Calculated properties

HSE06-D3(BJ)//r²SCAN+rVV10 with a ωB97M-V cluster correction gives the reaction O-H* + ZnEt2 → O-ZnEt* + C2H6 (first ligand exchange) on OH-terminated 4H-SiC(0001) with one OH per surface Si (0.98 nm² cell) (remark: r2SCAN+rVV10 missed its lab check on barriers; on the hexagonally stacked one of this polytype's two terraces) an energy barrier relative to the adsorbed reactants of 0.66 eV, an E(TS) − E(separated reactants) of 0.12 eV, a ΔE‡_rev (adsorbed products → TS) of 2.21 eV and an overall activation energy (maximum energy increase from any state to any later state, including desorption) of 0.66 eV. HSE06 ΔSCF on r²SCAN+rVV10 geometries predicts that a Cl atom (in Cl3Si; bonded to Si, and to Hf of the surface; Cl-Si 2.22 Å, Cl-surface Hf 2.67 Å) of the adsorbed product of the step SiCl3* → SiCl2* + Cl* (earlier: Si2Cl6 dissociates at its bond to SiCl3; SiCl3 = trichlorosilyl) on HfO2(-111) (monoclinic, clean surface) (coverage 0.76 per nm²) (remark: not checked against measurements; the product may have lower forms) has a ΔBE(Cl 2p3/2) vs. Cl bonded to Si in Si2Cl6(g) of -1.77 eV. HSE06 on r²SCAN geometries gives a Ga atom (neighbours O at 1.80, 1.89 and 1.89 Å; nearest metal In at 2.85 Å; 2.37 Å from the defect) with the most spin in its sphere at an O vacancy holding one H (charge 0; as H on metal; the missing O was bonded to 2 In, 1 Ga and 1 Zn; nearest metals In at 2.0 Å, Zn at 2.2 Å, Ga at 2.4 Å, In at 2.9 Å and Ga at 3.5 Å) in amorphous In-Ga-Zn oxide (In:Ga:Zn = 2:3:1) (remark: not checked against measurements; a learned potential made the glass; it may ionize in a larger cell; this method's Ga and In couplings were 30 to 70% too small in two measured radicals; the isotropic part lacks core polarization; this form is never the stable one in HSE06) an isotropic ⁶⁹Ga hyperfine interaction A_iso of 1567 MHz, a ⁶⁹Ga hyperfine tensor principal component with the smallest absolute value of 1494 MHz, a ⁶⁹Ga hyperfine principal value (intermediate in magnitude) of 1497 MHz and a ⁶⁹Ga hyperfine principal value (largest in magnitude) of 1710 MHz. HSE06-D3(BJ) on r²SCAN+rVV10 geometries predicts that one H2O molecule on free-standing graphene with a four-atom hole (one C and its three neighbours) (remark: r2SCAN+rVV10 missed its lab check on the few such cases measured; assumes that the spin changes freely; partly strain, at r2SCAN+rVV10's lattice constant) has a permeation barrier height E(TS) − E(physisorbed) of 3.03 eV. GGA-PBEsol gives a single Ta atom adsorbed on Mo(211) (remark: the same calculation in r2SCAN+rVV10 missed its lab check on barriers) a minimum activation energy for surface diffusion by hopping of 0.538 eV, a hopping diffusion barrier E_hop along the next-easiest direction after the easiest of 2.790 eV and an energy barrier for the exchange mechanism with a surface atom of 1.281 eV. RPBE//rev-vdW-DF2 gives the reaction IrCp(CO)2* → Ir(cyclo[CCHCHCHCH])(CO)2* + H* on Ir(211) precovered with 7.7 O per nm² (1.82 nm² cell) (remark: further bonds break past the saddle) a transition-state energy relative to the gas-phase reactant of 1.51 eV and a transition-state destabilization relative to the clean surface, both energies referenced to the gas (positive = less stable) of 3.52 eV. r²SCAN on HSE06 geometries gives N on As's site next to Sn on Ga's site in zinc-blende GaAs in F-43m (charge 0, spin 1/2, about C3v symmetry) (remark: a mean over unlike nuclei or directions) a net spin magnetization summed over all As sites of 0.41 electrons, a net spin magnetization summed over all Ga sites of 0.20 electrons, a net spin magnetization summed over all N sites of 0.20 electrons and a net spin magnetization summed over all Sn sites of 0.19 electrons. RPBE//rev-vdW-DF2 predicts that the dissociation of adsorbed RhO(hfac) into adsorbed Rh(hfac) and adsorbed O on Rh(100) (hfac: hexafluoroacetylacetonate) (remark: this method puts whole depositions too far uphill; a bond is so stretched that an adsorbate may be little more than its pieces) has a surface reaction energy ΔE, each adsorbate in its own cell of 0.09 eV. rev-vdW-DF2 predicts that Al(CH3CH(CH2)CH3)2(acac) adsorbed on Al-terminated NiAl(100) (acac: acetylacetonate) (remark: this method missed its lab check on binding energies) has a harmonic Gibbs free energy of adsorption at 10 Pa and 200 °C of -1.81 eV, a harmonic Gibbs free energy of adsorption at 10 Pa and 300 °C of -1.45 eV and a harmonic Gibbs free energy of adsorption at 10 Pa and 400 °C of -1.11 eV. PBEsol ΔSCF on r²SCAN+rVV10 geometries gives an F atom (bonded to Ti of the surface; one of 2 alike) of reacted F2 (split into 2 × F (on Ti)) on hydroxylated anatase TiO2(001), with 4.7 terminal OH per nm² (coverage 0.78 per nm²) (remark: its lab check passed, but had no case like this; the real surface's full reconstruction is left out; other products may be lower) a F 1s core ionization energy (relative to the vacuum level of the surface with no adsorbate, calibrated using one experimental peak) of 689.63 eV. PW6B95-D3(BJ)//ωB97X-D3(BJ) gives the gas-phase abstraction MoO2F2 + SiCl3 → MoO2F + SiCl3F (remark: the same calculation in ωB97M-V missed its lab check on activation energies) an enthalpy of the doublet transition state relative to the separated reactants at 298 K of -1.5 kJ/mol. GGA-PBEsol gives La,Cl-codoped polar orthorhombic ZrO2 (Pca2₁) with La on 6.25% of cation sites and Cl on 3.12% of anion sites (stress-free, one quasi-random Zr30La2O62Cl2 cell, single domain, axis 1 the long one and 3 along the polarization as counted from fluorite) (remark: not checked against measurements) a piezoelectric coefficient d33 of -3.9 pm/V, a piezoelectric coefficient d31 of -2.7 pm/V, a piezoelectric coefficient d32 of -3.1 pm/V, a piezoelectric coefficient d15 of -3.2 pm/V, a piezoelectric coefficient d24 of 9.3 pm/V and a d33,f piezo coefficient of a clamped thin film (c-axis direction) of -5.75 pm/V. PBEsol on r²SCAN geometries predicts that vacancy-mediated migration of vanadium in Ni2Al3 in P-3m1 (on Al's site, paired with a vacancy of Al, rich limits set by the pure elements or spontaneous vacancies, ignoring other compounds) (remark: the same calculation in r2SCAN missed its lab check; an upper bound; diffusion in real samples may be far faster) has an activation energy of diffusion with equilibrium vacancies, Ni-rich of 2.74 eV and an activation energy of diffusion with equilibrium vacancies, Al-rich of 3.77 eV. PBEsol ΔSCF on r²SCAN+rVV10 geometries predicts that a C atom (in C12H10Co2O6; bonded to 3 C and Co) of reacted dicobalt hexacarbonyl tert-butylacetylene (rearranged) on ZrO2(-111) (monoclinic, clean surface) (coverage 0.75 per nm²) (remark: its lab check passed, but had no case like this; other products may be lower) has a C 1s core ionization energy (relative to the vacuum level of the surface with no adsorbate, calibrated using one experimental peak) of 290.39 eV. r²SCAN ΔSCF on HSE06 geometries gives an O atom (bonded to 3 Al at 1.84 to 1.89 Å; 2.5 Å from the defect's centre; 3.4 Å into the amorphous Al2O3 from the interface) at an O vacancy (charge 0; 1.0 Å into the amorphous Al2O3 from the interface) in a stack of Al2O3 on As-terminated In0.5Ga0.5As(001) (remark: atoms' shifts narrowly missed their lab check; one small model of the interface; the alloy is an ordered stand-in; includes a wider rearrangement of the stack) an O 1s CLS vs. mean BE inside defect-free a-Al2O3 of 0.29 eV. r²SCAN+rVV10 predicts that a free-standing (111) film of 6 cation layers cut from polar orthorhombic (Pca21) HfO2 (polar axis c, with 1 × (OH⁻ added on the positive face and H⁺ added on the negative face), doped with 1 La for Hf and 1 interstitial H per 45 Å² cell, dopants in the outermost cation layer at the polarization's positive face) (remark: not checked against measurements; includes a lasting rearrangement of the host; sensitive to the arrangement of H; the k-mesh can miss a band edge) has an ionization energy at the positive polar face of 6.12 eV, an ionization energy of the negative polar surface of 6.30 eV, an electron affinity (positive polarization face) of 1.38 eV, an electron affinity of the negative polar surface of 1.56 eV and a calculated band gap (counting any surface states) of 4.74 eV.